DFT results

Calculations on the reaction 1/2 F2(g) → F(surface) on F-adsorbed Si(111) (θ = 2.6 F/nm², clean starting surface: 2×2 with adatoms and rest atoms) (periodic surface cell, 1.53 nm² in area) with r2SCAN+rVV10 (remark: this method missed its lab check on metals; a rebuilt layer, which a real surface needn't reach) yield a mean ΔE_rxn from zero up to this coverage of -4.94 eV and an average ΔE of reaction over the coverage range from 1.3 per nm² to the present coverage of -5.07 eV.
Calculations on one N2 molecule in ZrSiO4 with an amorphous structure (bottleneck of one cell, d(center–nearest atom) = 1.91 Å in the unperturbed host, guest–host d_min = 2.21 Å for N···O) with transition-state theory on r2SCAN+rVV10 (remark: not checked against measurements; a learned potential made the glass; bonds of the glass change; what the saddle joins is unconfirmed; the barrier is only a lower bound for its path; uncertain by an order of magnitude or more; a real film may be far more permeable) yield a log10(P in mol/m/s/Pa) for the given cell, dilute-gas regime, 25 °C of -53.2, a log10(P in mol/m/s/Pa) for the given cell, dilute-gas regime, 200 °C of -39.4, a log10(P in mol/m/s/Pa) for the given cell, dilute-gas regime, 400 °C of -32.3 and a log10(P in mol/m/s/Pa) for the given cell, dilute-gas regime, 900 °C of -25.1.
Calculations on the reaction Ni(Me-amd)2* → Ni(CH3NC(CH3)NCH2)(Me-amd)* + H* on Al/Ni-terminated NiAl(110) precovered with 7.3 CH3 per nm² (1.64 nm² cell, Me-amd: N,N'-dimethylacetamidinate) with rev-vdW-DF2 (remark: this method missed its lab check on clean surfaces' barriers; the surface itself rearranges; a bond is so stretched that an adsorbate may be little more than its pieces; the layer rearranges into a higher form than its reference, and a lower one may exist; the barrier may be far too high, as the path may not begin at the reactant's lowest pose) yield a barrier height from the adsorbed reactant to the transition state of 1.54 eV.
With LAK on r2SCAN geometries, we obtain for an O atom (bonded to 3 In at 2.11 to 2.13 Å) in glassy In2O3 (pristine structure from quench run 6) (remark: such values missed their lab check; a learned potential made the glass) a ¹⁷O quadrupole coupling constant (C_Q) of 4.20 MHz.
Calculations on an O vacancy near the interface of amorphous SiO2 on β-Ga2O3(-201) (0.4 Å into the amorphous SiO2 from interface 1, total charge 0, reaction: the O vacancy + H2 → 2 H on its cations) with HISS (remark: one path at one site in one model; not checked against measurements) yield a ΔEIS vs. neutral site + H2(g) of 0.35 eV, an apparent activation energy relative to the separated neutral site and gas-phase H2 of 0.69 eV and an energy change from the isolated neutral site and gaseous H2 to the final state of -2.65 eV.
With harmonic transition-state theory on r2SCAN+rVV10//rev-vdW-DF2, we obtain for the reaction RuCl4* → RuCl3* + Cl* on Ru(0001) precovered with 5.9 CH3 per nm² (1.02 nm² cell) (remark: the same calculation in rev-vdW-DF2 missed its lab check on clean surfaces' barriers; the saddle has no imaginary mode on a rigid slab; the layer rearranges into a higher form than its reference, and a lower one may exist; may be too fast, as any rise to the separated fragments isn't counted; may be bound too weakly, as this method favours another spin) a log10 k_fwd (s⁻¹) at 200 °C of 10.4, a log10 k_fwd (s⁻¹) at 300 °C of 10.8, a log10 k_fwd (s⁻¹) at 400 °C of 11.1 and a log10 of the reactive sticking probability at 300 °C, assuming no blocking by the layer of 0.0.
With RPBE, we obtain for diffusion of the interstitial C along the Σ5 (310)[001] symmetric tilt grain boundary in θ-CuAl2 (remark: not checked against measurements; some host atoms leave their sites in the lowest form) a migration activation energy Ea,m parallel to [001] of 0.53 eV, a migration activation energy Ea,m parallel to [1-30] of 1.73 eV, a migration barrier along the easiest direction, referenced to bulk of -0.24 eV and a migration barrier in the easiest direction minus the bulk's, plus the segregation energy of -0.47 eV.
Calculations on the reaction Hf(N(CH3)2)2(Cp)* → Hf(N(CH3)2)2* + (Cp)* on Si-terminated HfSi(210) (axes b < c < a) with harmonic transition-state theory on RPBE//rev-vdW-DF2 (remark: DFT didn't follow the whole path) yield a log10 k_fwd (s⁻¹) at 200 °C of 1.7, a log10 k_fwd (s⁻¹) at 300 °C of 4.0, a log10 k_fwd (s⁻¹) at 400 °C of 5.5 and a log10 kb (s⁻¹ per site, unit coverages) at 300 °C of 7.3.